First-principles data

[r2SCAN] monoclinic OsAcSi2 (P2_1/m, #11): Ac 6d orbital occupancy per atom = 2.4, DOS-weighted average of E − EF over occupied Ac 6d states = -3.13 eV, Ac 5f orbital occupancy per atom = 0.5, DOS-weighted average of E − EF over occupied Ac 5f states = -3.39 eV, Os 5d orbital occupancy per atom = 7.1, DOS-weighted average of E − EF over occupied Os 5d states = -2.73 eV
[r2SCAN+rVV10] monoclinic AlAcBaSe4 (P2_1/m, #11): Ba 5p orbital occupancy per atom = 6.0, centre of gravity of the occupied Ba 5p states with respect to the top of the valence band = -12.90 eV, Al 3p orbital occupancy per atom = 1.8, Ac 6d orbital occupancy per atom = 1.8, Ac 5f orbital occupancy per atom = 0.4, centre of gravity of the occupied Ac 5f states with respect to the top of the valence band = -2.26 eV
[r2SCAN] Sr4CuAu3 (Pmm2): Cu 3d orbital occupancy per atom = 9.9, DOS-weighted average of E − EF over occupied Cu 3d states = -2.74 eV, Au 5d orbital occupancy per atom = 9.9, DOS-weighted average of E − EF over occupied Au 5d states = -4.79 eV
[r2SCAN+U] Ba2CuMo2F14 (C2/c): F 2p orbital occupancy per atom = 5.6, centre of gravity of the occupied F 2p states with respect to the top of the valence band = -4.05 eV
[r2SCAN+rVV10] monoclinic Sn2PbCaS4 (P2/m, #10): S 3p orbital occupancy per atom = 4.8, centre of gravity of the occupied S 3p states with respect to the top of the valence band = -3.65 eV
[r2SCAN] trigonal Al2Cu3Pt4 (P-3m1, #164): Pt 5d orbital occupancy per atom = 9.1, DOS-weighted average of E − EF over occupied Pt 5d states = -3.80 eV, Cu 3d orbital occupancy per atom = 9.8, DOS-weighted average of E − EF over occupied Cu 3d states = -2.76 eV, Al 3p orbital occupancy per atom = 2.3, DOS-weighted average of E − EF over occupied Al 3p states = -4.82 eV
[r2SCAN+U] SnMoF5 (C2/c): F 2p orbital occupancy per atom = 5.6, centre of gravity of the occupied F 2p states with respect to the top of the valence band = -4.56 eV
[r2SCAN+rVV10] orthorhombic vanadium(V) fluoride (VF5) (P2_12_12_1, #19): V 3d orbital occupancy per atom = 2.6, centre of gravity of the occupied V 3d states with respect to the top of the valence band = -3.33 eV, F 2p orbital occupancy per atom = 5.4, centre of gravity of the occupied F 2p states with respect to the top of the valence band = -1.75 eV
[r2SCAN] tetragonal RhBaAsF (P4/nmm, #129): Ba 5p orbital occupancy per atom = 5.9, DOS-weighted average of E − EF over occupied Ba 5p states = -13.92 eV, Rh 4d orbital occupancy per atom = 8.4, DOS-weighted average of E − EF over occupied Rh 4d states = -3.21 eV, As 4s orbital occupancy per atom = 1.7, DOS-weighted average of E − EF over occupied As 4s states = -11.96 eV
[r2SCAN] monoclinic MnPu2Si2 (C2/m, #12): Pu 6d orbital occupancy per atom = 2.5, DOS-weighted average of E − EF over occupied Pu 6d states = -2.63 eV, Pu 5f orbital occupancy per atom = 5.3, DOS-weighted average of E − EF over occupied Pu 5f states = -1.02 eV, Mn 3d orbital occupancy per atom = 5.5, DOS-weighted average of E − EF over occupied Mn 3d states = -2.97 eV
[r2SCAN] monoclinic Ga2Ba3N4 (C2/c, #15): Ba 5p orbital occupancy per atom = 5.9, centre of gravity of the occupied Ba 5p states with respect to the top of the valence band = -12.43 eV, Ga 4s orbital occupancy per atom = 0.9, centre of gravity of the occupied Ga 4s states with respect to the top of the valence band = -7.35 eV, Ga 4p orbital occupancy per atom = 1.1, centre of gravity of the occupied Ga 4p states with respect to the top of the valence band = -2.96 eV
[r2SCAN] orthorhombic AlIn5Zr6 (Immm, #71): Zr 4d orbital occupancy per atom = 3.1, DOS-weighted average of E − EF over occupied Zr 4d states = -1.59 eV, In 5s orbital occupancy per atom = 1.0, DOS-weighted average of E − EF over occupied In 5s states = -6.19 eV, In 5p orbital occupancy per atom = 2.3, DOS-weighted average of E − EF over occupied In 5p states = -2.78 eV